Computed values

According to r2SCAN meta-GGA, VMnFeGe [F-43m] has a bulk modulus of 258 GPa.
According to r2SCAN meta-GGA, SrAg2PdF6 [P21/c, no. 14] has a bulk modulus of 49 GPa.